[r2SCAN+rVV10] MoPF (space group P-6m2): N(E) within ~0.2 eV of E_F = 0.851 states/eV per atom